non-crystalline In–Ga–Zn oxide with [In]:[Ga]:[Zn] = 10:1:1, In atom (bonded to 5 O; 3.95 Å from the defect) (the higher in coupling of 2 such) at an O vacancy (charge +2; the missing O was bonded to 4 In; nearest metals In at 2.1 Å, In at 2.4 Å, In at 2.4 Å, In at 2.7 Å and In at 3.6 Å)
functional: HSE06 on r2SCAN geometries
remark: such values missed their lab check, which had only other elements; a learned potential made the glass
¹¹⁵In quadrupole coupling C_Q (eQV_zz/h): 202 MHz

amorphous In-Ga oxide (In:Ga = 3:1), In atom (bonded to 5 O; 3.77 Å from the defect) at an O vacancy with one H 3.2 Å away (charge -1; as H on metal; the missing O was bonded to 4 In; the metals nearest to the vacant site are In at 1.8 Å, In at 1.8 Å, In at 2.4 Å, In at 3.8 Å and In at 3.8 Å)
functional: r2SCAN
remark: such values missed their lab check, which had only other elements; a learned potential made the glass; metals trap two of the electrons, and in HSE06 such forms are almost never as stable as charge +1
¹¹⁵In quadrupole coupling C_Q (eQV_zz/h): 206 MHz
η_Q: 0.89

low-density non-crystalline InGaZnO4 (mass density 5.53 g/cm³), In atom (bonded to 5 O; 2.97 Å from the defect) at interstitial H (charge +1; as a hydroxyl; nearest metals Ga at 2.3 Å, Zn at 2.3 Å, Zn at 2.7 Å, Ga at 2.8 Å and In at 3.0 Å)
functional: HSE06 on r2SCAN geometries
remark: such values missed their lab check, which had only other elements; a learned potential made the glass
¹¹⁵In quadrupole coupling C_Q (eQV_zz/h): -55 MHz

In2O3 with an amorphous structure, In atom (bonded to 6 O; 3.73 Å from the defect) at an O vacancy (charge +2; the missing O was bonded to 3 In; nearest metals In at 2.0 Å, In at 2.1 Å, In at 2.2 Å, In at 3.4 Å and In at 3.6 Å)
functional: HSE06 on r2SCAN geometries
remark: such values missed their lab check, which had only other elements; a learned potential made the glass
¹¹⁵In quadrupole coupling C_Q (eQV_zz/h): -238 MHz

a-In-Ga-O (cation ratio In:Ga = 2:1), In atom (bonded to 6 O at 2.13 to 2.43 Å), quenched, defect-free, sample ID 8
functional: LAK on r2SCAN geometries
remark: such values missed their lab check, which had only other elements; a learned potential made the glass
¹¹⁵In quadrupole coupling C_Q (eQV_zz/h): 245 MHz

a-In-Ga-O (cation ratio In:Ga = 1:5), In atom (bonded to 6 O; 3.59 Å from the defect) at an O vacancy (charge +2; the missing O was bonded to 3 Ga; nearest metals Ga at 1.9 Å, Ga at 2.2 Å, Ga at 2.8 Å, Ga at 3.0 Å and Ga at 3.3 Å)
functional: r2SCAN
remark: such values missed their lab check, which had only other elements; a learned potential made the glass; includes a lasting rearrangement of the glass
¹¹⁵In quadrupole coupling C_Q (eQV_zz/h): -223 MHz
η_Q: 0.35

amorphous In-Ga-Zn oxide (In:Ga:Zn = 3:1:1), In atom (bonded to 6 O at 2.11 to 2.30 Å), defect-free, quenched sample 5
functional: r2SCAN with semicore states
remark: such values missed their lab check, which had only other elements; a learned potential made the glass
¹¹⁵In quadrupole coupling C_Q (eQV_zz/h): 180 MHz

amorphous In-Ga-Zn oxide (In:Ga:Zn = 3:2:1), In atom (bonded to 5 O; 3.57 Å from the defect) at interstitial H (charge -1; as a hydroxyl; nearest metals Zn at 2.2 Å, Zn at 2.4 Å, Zn at 2.5 Å, In at 3.0 Å and In at 3.1 Å)
functional: r2SCAN
remark: such values missed their lab check, which had only other elements; a learned potential made the glass; the structure isn't a minimum in HSE06; it may ionize in a larger cell; metals trap two of the electrons, and in HSE06 such forms are almost never as stable as charge +1
¹¹⁵In quadrupole coupling C_Q (eQV_zz/h): -117 MHz
η_Q: 0.82

a-In-Ga-O (cation ratio In:Ga = 1:1), In atom (bonded to 5 O at 2.05 to 2.56 Å), quenched, defect-free, sample ID 5
functional: LAK on r2SCAN geometries
remark: such values missed their lab check, which had only other elements; a learned potential made the glass
¹¹⁵In quadrupole coupling C_Q (eQV_zz/h): -198 MHz

non-crystalline In–Ga–Zn oxide with [In]:[Ga]:[Zn] = 3:1:2, In atom (bonded to 5 O and 1 H; to 6 O without the defect; 2.04 Å from the defect) at an O vacancy holding one H (charge +1; as H on metal; the missing O was bonded to 1 In and 2 Zn; nearest metals Zn at 1.9 Å, Zn at 2.0 Å, In at 2.1 Å, In at 3.3 Å and Ga at 3.4 Å)
functional: HSE06 on r2SCAN geometries
remark: such values missed their lab check, which had only other elements; a learned potential made the glass; the sign means little, as η is near 1
¹¹⁵In quadrupole coupling C_Q (eQV_zz/h): 50 MHz

non-crystalline In–Ga–Zn oxide with [In]:[Ga]:[Zn] = 4:1:1, In atom (bonded to 5 O; to 6 O without the defect; 2.16 Å from the defect) at an O vacancy with one H 2.9 Å away (charge -1; as H on metal; the missing O was bonded to 3 In and 1 Zn; the metals nearest to the vacant site are In at 1.9 Å, In at 2.1 Å, Zn at 2.2 Å, In at 2.2 Å and In at 3.6 Å)
functional: LAK on r2SCAN geometries
remark: such values missed their lab check, which had only other elements; a learned potential made the glass; it may ionize in a larger cell; metals trap two of the electrons, and in HSE06 such forms are almost never as stable as charge +1; the sign means little, as η is near 1
¹¹⁵In quadrupole coupling C_Q (eQV_zz/h): 138 MHz

a-In-Zn-O (cation ratio In:Zn = 1:1), In atom (bonded to 6 O; 3.91 Å from the defect) at an O vacancy with one H 2.3 Å away (charge -1; as H on metal; the missing O was bonded to 1 In and 3 Zn; the metals nearest to the vacant site are In at 1.9 Å, Zn at 2.0 Å, Zn at 2.2 Å, Zn at 2.2 Å and In at 3.0 Å)
functional: HSE06 on r2SCAN geometries
remark: such values missed their lab check, which had only other elements; a learned potential made the glass; it may ionize in a larger cell; metals trap two of the electrons, and in HSE06 such forms are almost never as stable as charge +1
¹¹⁵In quadrupole coupling C_Q (eQV_zz/h): 175 MHz

non-crystalline In–Ga–Zn oxide with [In]:[Ga]:[Zn] = 2:1:3, In atom (bonded to 6 O; 3.71 Å from the defect) at an O vacancy (charge +2; the missing O was bonded to 2 Ga and 2 Zn; nearest metals Ga at 1.9 Å, Zn at 2.4 Å, Ga at 2.4 Å, Zn at 2.5 Å and Zn at 3.6 Å)
functional: HSE06 on r2SCAN geometries
remark: such values missed their lab check, which had only other elements; a learned potential made the glass; includes a lasting rearrangement of the glass
¹¹⁵In quadrupole coupling C_Q (eQV_zz/h): -198 MHz

non-crystalline In–Ga–Zn oxide with [In]:[Ga]:[Zn] = 5:1:3, In atom (bonded to 6 O; 2.82 Å from the defect) at interstitial H (charge -1; as a hydroxyl; nearest metals Zn at 2.5 Å, Zn at 2.8 Å, In at 2.8 Å, In at 2.8 Å and Zn at 2.8 Å)
functional: r2SCAN
remark: such values missed their lab check, which had only other elements; a learned potential made the glass; it may ionize in a larger cell; metals trap two of the electrons, and in HSE06 such forms are almost never as stable as charge +1; includes a lasting rearrangement of the glass
¹¹⁵In quadrupole coupling C_Q (eQV_zz/h): 295 MHz
η_Q: 0.32

non-crystalline In–Ga–Zn oxide with [In]:[Ga]:[Zn] = 4:2:3, In atom (bonded to 5 O; 3.20 Å from the defect) at an O vacancy with one H 3.7 Å away (charge -1; as H on metal; the missing O was bonded to 1 In, 1 Ga and 2 Zn; the metals nearest to the vacant site are Zn at 1.6 Å, In at 2.0 Å, In at 2.2 Å, Zn at 2.3 Å and Ga at 3.0 Å)
functional: r2SCAN
remark: such values missed their lab check, which had only other elements; a learned potential made the glass; it may ionize in a larger cell; metals trap two of the electrons, and in HSE06 such forms are almost never as stable as charge +1
¹¹⁵In quadrupole coupling C_Q (eQV_zz/h): 155 MHz
η_Q: 0.57

a-In-Zn-O (cation ratio In:Zn = 2:1), In atom (bonded to 5 O; 2.38 Å from the defect) at interstitial H (charge -1; as a hydroxyl; nearest metals In at 2.4 Å, In at 2.7 Å, In at 2.7 Å, In at 3.3 Å and In at 3.4 Å)
functional: HSE06 on r2SCAN geometries
remark: such values missed their lab check, which had only other elements; a learned potential made the glass; it may ionize in a larger cell; metals trap two of the electrons, and in HSE06 such forms are almost never as stable as charge +1; the sign means little, as η is near 1
¹¹⁵In quadrupole coupling C_Q (eQV_zz/h): 269 MHz